First-principles data

According to r2SCAN+rVV10, La2S3 (Pnma) has a mass density of 4.98 g/cm^3, a decomposition energy (negative if stable) of -77 meV per atom and a cohesion energy of 6.08 eV/atom. In experiments on it, the density is 4.93 g/cm³ (type A). In experiments on La2S3 (phase not stated), the cohesive energy is 683.6 kcal/mol. According to r²SCAN, potassium magnesium fluoride (K$_{2}$MgF$_{4}$) (I4/mmm, tetragonal) has a ΔH$_{f}$ of -3.40 eV/atom. At the r2SCAN+rVV10 level, platinum lead hydride (Pt$_{3}$PbH) (Pm$\bar{3}$m, cubic) shows a volume of 14.3 A^3/atom. At the r2SCAN+rVV10 level, Sc2Pt2Hg (P4mm) shows a mass density of 12.17 g/cm^3, a decomposition energy (negative if stable) of 46 meV per atom, a cohesion energy of 5.28 eV/atom and a density of states at the Fermi energy of 0.46 per eV per atom. According to r²SCAN, the (10-13) surface of Ti2AlN (P63/mmc) has a surface energy per unit area of 2.20 J m-2. At the r2SCAN with independent particles and HSE06's gap, at 589 nm level, Ca3TeO6 (P21/c) (gap: HSE06, wavelength: 589, thickness: 500) shows an index of refraction at λ = 589 nm (if hν is below the direct bandgap) of 1.84 and an optical birefringence at λ = 589 nm (provided ħω is below the direct bandgap) of 0.018. At the r²SCAN level, Rb2PdH6 (Fm-3m) shows a net magnetic moment μ of 0.00 Bohr magnetons per atom. According to r2SCAN+rVV10, against HSE06's band edges, Se$_{Br}$ in tetragonal CsPb$_{2}$Br$_{5}$ (I4/mcm, tetragonal) has an E$_{C}$ − E$_{D}$ of 2.83 eV, a dopant acceptor level above the valence band maximum of 1.05 eV and an ionisation energy of the defect's deepest level with respect to the closer band edge of 1.05 eV. At the r2SCAN+rVV10 level, the (110) face of Zr-Au compound Zr$_{2}$Au (I4/mmm, tetragonal) shows a surface energy per unit area of 2.08 J m-2. According to band alignment in G0W0 (on r2SCAN's bands), the (110) face of cobalt niobium oxide (CoNbO$_{4}$) (C2/m, monoclinic) has an ionization energy (G0W0) of 6.55 eV and a G0W0 electron affinity of the most stable surface of 4.79 eV. At the r2SCAN+rVV10 level, zirconium(I) bromide (ZrBr) (R$\bar{3}$m, rhombohedral) shows an energy barrier for interlayer sliding of 1.03 meV/Å^2. According to r²SCAN, potassium iridium germanide (KIrGe) (Cmcm, orthorhombic) has a ΔH$_{f}$ of -0.36 eV/atom. At the r²SCAN level, tantalum molybdenum nitride (TaMo$_{7}$N$_{12}$) (Cm, monoclinic) shows a largest local moment of 0.66 μB, a spontaneous magnetization of 0.00 T, an abs((N_↑ − N_↓)/(N_↑ + N_↓)) at E$_{F}$ of 0.0 % and a magnetic energy difference ΔE = E$_{other}$ − E$_{FM}$ (lowest-energy other order) of -24 meV per magnetic atom. At the an optimally tuned hybrid (PBE-based) level, NaYO2 (R-3m) shows a tuned amount of Fock exchange in the short range of 27.7 % and a spatial spread of the Wannier orbital on which the hybrid functional is tuned of 1.18 Å². At the GGA-PBE level, LiLa2Ir3 (R-3m) shows a mass density of 12.57 g/cm^3, a decomposition energy (negative if stable) of 29 meV per atom, a cohesion energy of 5.90 eV/atom and a density of states at the Fermi energy of 0.61 per eV per atom. According to PBEsol, at the ground state's structure, SrAlSiN$_{3}$ (Cc, monoclinic) has an estimated depth of the Ce³⁺ 5d level below the conduction band edge of 1.34 eV.